SiH2Cl2 adsorbed on I-precovered (5.9 nm⁻²) Si-terminated Mo3Si(110) (surface cell area 1.35 nm²) was studied in r2SCAN+rVV10//rev-vdW-DF2 (remark: the same calculation in rev-vdW-DF2 missed its lab check on clean surfaces; an adsorbed state may be short-lived; it binds differently on the clean surface), where its change in E_ads with respect to the pristine surface (positive = less strongly bound) equals 1.38 eV.

SiCl4 adsorbed on Si-terminated tetragonal MoSi2(112) precovered with 3.6 (Cp) per nm² (surface cell area 1.65 nm²) was studied in rev-vdW-DF2 (remark: this method missed its lab check on clean surfaces; the search may have missed a lower arrangement of the layer; the clean surface's cell may differ in width), where its change in E_ads with respect to the pristine surface (positive = less strongly bound) equals 0.04 eV.

Within rev-vdW-DF2, N adatom on Ru(0001) precovered with 1.3 hexafluoroacetylacetonate per nm² (1.59 nm² cell, hfac: hexafluoroacetylacetonate) (remark: this method missed its lab check on clean surfaces; the clean surface's cell may differ in width) is found to have a change in E_ads with respect to the pristine surface (positive = less strongly bound) of -0.05 eV.

HI adsorbed on Ir(111) precovered with 2.5 Me-amd per nm² (1.61 nm² cell, Me-amd: N,N'-dimethylacetamidinate) was studied in RPBE//rev-vdW-DF2 (remark: the same calculation in rev-vdW-DF2 missed its lab check on clean surfaces; an adsorbed state may be short-lived; the clean surface's cell may differ in width; it binds differently on the clean surface), where its change in E_ads with respect to the pristine surface (positive = less strongly bound) equals 0.10 eV.